compound  space group  theory  remark  highest Γ-point phonon frequency [cm^-1]
VPdNi2Ge2  P4mm  SevenNet-0 (machine-learned potential)  without LO-TO splitting  254